a-Ca₀.₆Si₀.₄O₁.₄/4H-SiC interface by dielectric-dependent PBE0 (remark: a learned potential made the glass) -> calculated insulator band gap 6.775 eV
film of Pd(111) [Fm-3m] on Ba₅Nb₄O₁₅(0001) [P-3m1] by r²SCAN+rVV10 with HSE06 band edges (remark: this method failed a lab check: a barrier's change between two metals on one substrate) -> n-type Schottky barrier height 1.14 eV, p-type Schottky barrier height 2.96 eV
film of CdSnP₂(110) [I-42d] on InGaAs₂(112) [P-4m2] [zincblende (110)], coincidence cell 2 by HSE06 (remark: not checked against measurements) -> valence-band offset (film minus the substrate) -0.40 eV, conduction-band offset (film minus the substrate) 0.21 eV
interface of β-AlIn₀.₂₅Ga₀.₇₅O₃ with β-Al₁.₂₅In₀.₂₅Ga₀.₅O₃, (001) orientation, at the in-plane lattice constant of β-Ga₂O₃ by a dielectric-dependent hybrid + spin-orbit coupling (remark: this method failed a lab check: barrier for holes) -> valence-band offset (first layer minus the second layer) 0.087 eV
film of CaO(100) [Fm-3m] on Y₂MoO₆(110) [C2/c] by r²SCAN+rVV10 with HSE06 band edges -> valence-band offset (film minus the substrate) 2.01 eV, conduction-band offset (film minus the substrate) 3.99 eV
Pm-3m TiRu(110) on P2/c GdTaO4(010) by r²SCAN+rVV10 -> shortest interatomic distance across the interface 2.07 angstrom, interface dipole (ID) 0.73 eV
film of NaCl(100) [Fm-3m] on CaF₂(111) [Fm-3m] by r²SCAN+rVV10 with HSE06 band edges -> valence-band offset (film minus the substrate) 2.46 eV, conduction-band offset (film minus the substrate) -0.35 eV
Fm-3m PbSe(100) on Pnna GeAsSe(001) by r²SCAN+rVV10 with HSE06 band edges -> valence-band offset (film minus the substrate) 1.26 eV
AlAs0.4375P0.5625/Ge on Ge(110) by HSE06 + spin-orbit coupling (remark: this method failed a lab check: barrier for electrons) -> conduction-band offset (second layer minus the first layer) 0.159 eV
interfacial arsenic impurity on silicon lattice sites, TiN(001) on Si(001), 2D concentration of 1.35×10¹⁴ atoms per cm² by r2SCAN (remark: an idealized interface; this method failed its lab check) -> relative energy when substituting for Si in the bulk-like region of Si (main interface site = 0) 1.41 eV, energy at the substitutional site in the seventh Si atomic layer relative to the main interface site 1.28 eV, solute energy relative to the main interface site (Si site, third atomic layer on the Si side) 0.87 eV, relative energy when substituting for Si in the first Si atomic layer (main interface site = 0) 0.00 eV
vertical Mo₀.₂₅W₀.₇₅Te₂/PtSe₂ heterostructure of monolayers by r²SCAN+rVV10 -> interlayer adhesion energy 16.22 meV/Å^2, vertical distance between the layers 3.666 angstrom, interfacial dipole shift -0.198 eV
R-3c AlF3(01-12) on P63mc GaN(10-10) by r²SCAN+rVV10 -> W_sep 0.99 J/m^2, shortest interatomic distance across the interface 1.91 angstrom, interface dipole (ID) 1.70 eV